DFT results

Hf diffusion along the coincidence interface of Rh(111) with O-terminated α-quartz SiO2(0001), near-coincidence 13:4 cell, rotated through 13.9°, SiO2 layer under -1.5% and -1.5% in-plane strain
functional: RPBE
remark: the same calculation in r2SCAN missed its lab check; an idealized interface
ΔE_sub of Hf relative to the most stable Hf state there: 0.00 eV